First-principles data

We ran r2SCAN+rVV10 on C14H7NaO8 [P-1] and found that its zz component of the Na electric-field-gradient tensor in its principal axis system is -1.14 ×10²¹ V/m², its Na quadrupolar asymmetry parameter ηQ is 0.69, its modulus of the sodium nuclear quadrupole coupling e²Qq/h is 2.86 MHz and its maximum sodium nuclear quadrupole resonance (NQR) frequency is 1.54 MHz.
When Sn₃InMg₄Ba₂ [P-4m2, #115] is calculated with DFT (r2SCAN), the ⟨V_Bader⟩(Ba) is 30.2 Å³, the ⟨V_Bader⟩(Mg) is 8.8 Å³, the ⟨V_Bader⟩(In) is 40.5 Å³ and the ⟨V_Bader⟩(Sn) is 52.1 Å³.
We ran r2SCAN+rVV10 on C₁₆H₁₂N₂S [P-1, #2] and found that its electron density-of-states effective mass is 5.2 m_0, its conduction-band effective DOS at 300 K is 3e+20 per cm³, its E_CB2 − E_CB1 is 0.17 eV, its valence-band hole effective mass is 10 m_0, its mh* (DOS) is 12 m_0 and its effective density of states in the valence band at 300 K is 9.8e+20 per cm³.
We ran DFT (r2SCAN) on NaTlF4 [P3121] and found that its splitting of the top two valence bands is 0.00 eV.